Crystal; Case; Method; Remark; Core-level Al 2p3/2 binding energy (from the vacuum level of the adsorbate-free surface, calibrated to one measured line) [eV]
F-covered AlN(0001) (3 F per 4 topmost Al); "surface Al atom (bonded to 3 N, and to C of the adsorbate; 1.6 Å below the adsorbate-free surface's top heavy atom) beside reacted ZnEt2 (split into C2H5Zn (on F) and C2H5 (on Al)), surface coverage 1.00 nm⁻²"; HSE06 ΔSCF on r²SCAN+rVV10 geometries; "its lab check passed, but had no case like this; the slab has an unscreened polarization field; the slab's own field lowers the top's lines by roughly 0.55 eV against the substrate's; its calibration, in a metal, may not carry over; other products may be lower"; 79.14
hydroxylated alpha-phase Al2O3 (0001) with 15.3 × 10¹⁴ bridging OH groups per cm²; "Al atom (in C4H10AlO4; bonded to 2 O, and to 3 O of the surface) of the adsorbed product of the step O-AlMe(OiPr)* + O3 → O-Al(OiPr)(OOOMe)* (earlier: AlMe2(OiPr) monomer binds at O-H and loses Me as CH4), surface coverage 0.73 nm⁻²"; HSE06 ΔSCF on r²SCAN+rVV10 geometries; "its lab check passed, but had no case like this; its calibration, in a metal, may not carry over; the product may have lower forms"; 77.80